AlGaSnI6 [R3], +1% uniaxial strain along [1-100] by r²SCAN+D3(BJ) → average volume per atom 41.2 Å³/atom
Mn2Ni3Ag [#123] by MS1 → E_form -0.09 eV atom⁻¹
SnS [#36], -1.5% (001) biaxial strain by rev-vdW-DF2 → elastic strain energy 2.154 meV per atom, average of the two in-plane principal stresses (tension taken as positive) -0.913 GPa
K2YO6I [Fm-3m], +3% biaxial strain in the (001) plane, other dimensions held by HSE06+BSE → Eb^exc of the direct-exciton ground state 1.302 eV, RI at 589 nm (incl. excitons) 1.944
BaLaZr2O6 [#123], lattice parameters set to BaLaTi2O6 values by HSE06 → computed band gap 0.00 eV
Cu3Al5 [#38] by AM05 → average volume per atom 14.0 Å³/atom
MnGaSn [#107], +1.5% (001) biaxial strain by r2SCAN → density of states N(E) averaged over approximately EF ± 0.4 eV 0.533 states/eV per atom, maximum phonon frequency at Γ (simulation cell) 173.6 cm-1, maximum site-projected spin moment 3.982 μ_B
TaMoCN [#31] by PBEsol (remark: without LO-TO splitting) → highest-frequency Γ mode without LO–TO splitting 716 cm-1